Simulation summary

[r²SCAN+rVV10] initially bare α-MoO3(010), after adsorbing 5.4 HF per nm², 1.29 nm² cell (remark: a rebuilt layer, which a real surface needn't reach; from a provisional projection; the slab may be too thin): mean ICOHP per F–Mo bond, added F with 1 Mo neighbours = -5.37 eV, ICOBI_avg (F–Mo) for added F with 1 F–Mo bonds = 0.68